First-principles data

Task: estimate the r2SCAN+rVV10 result for Al4Sb3As (P-43m).
Answer: lattice thermal conductivity along the a axis at room temperature from the Boltzmann transport equation with r2SCAN 43.72 W/(m K), b-axis lattice thermal conductivity at room temperature from the Boltzmann transport equation with r2SCAN 43.72 W/(m K), lattice thermal conductivity along the c axis at room temperature (BTE, r2SCAN) 43.72 W/(m K), Λ at κ_cum/κ_L = 0.5 (r2SCAN phonon BTE, 300 K) 412.4 nm, r2SCAN-BTE orientationally averaged lattice thermal conductivity at room temperature in the isotopically pure limit 44.88 W/(m K) and four-phonon contribution to the total scattering rate of heat-carrying phonons at room temperature (BTE, r2SCAN) 18.0 %

Task: estimate the r²SCAN result for La₂C₃N₆ (C2/m).
Answer: lattice thermal conductivity along the a axis at room temperature from the Boltzmann transport equation with r2SCAN 3.42 W/(m K), b-axis lattice thermal conductivity at room temperature from the Boltzmann transport equation with r2SCAN 4.36 W/(m K), lattice thermal conductivity along the c axis at room temperature (BTE, r2SCAN) 7.58 W/(m K), Λ at κ_cum/κ_L = 0.5 (r2SCAN phonon BTE, 300 K) 29.6 nm, r2SCAN-BTE orientationally averaged lattice thermal conductivity at room temperature in the isotopically pure limit 5.15 W/(m K) and four-phonon contribution to the total scattering rate of heat-carrying phonons at room temperature (BTE, r2SCAN) 19.5 %